{"compound": "Cu(111) (clean surface)", "system": "surface Cu atom (bonded to 9 Cu, and to Pt of the adsorbate; 0.1 Å above the adsorbate-free surface's top heavy atom; one of 3 alike) beside the adsorbed product of the step Pt(MeCp)Me3 → Pt(MeCp)Me2* + Me*, coverage 1.14 per nm²", "method": "r2SCAN ΔSCF on r2SCAN+rVV10 geometries", "remark": "its lab check passed, but had no case like this; the product may have lower forms", "Cu 2p3/2 core-level binding energy (CLBE, Fermi-level reference, aligned to one measured peak) [eV]": 932.50, "Cu 2p3/2 core-level shift with respect to the substrate line [eV]": -0.31, "initial-state term of ΔEB(Cu 2p3/2) relative to the substrate line [eV]": -0.36, "final-state contribution to the Cu 2p3/2 core-level shift relative to the substrate peak [eV]": 0.05}